Computed values

Within RPBE, ordered YTe₀.₅Se₀.₅(011̄2) surface (R3m) is found to have an energy of nitrogen adsorption with the revised Perdew–Burke–Ernzerhof (RPBE) functional of -1.10 eV.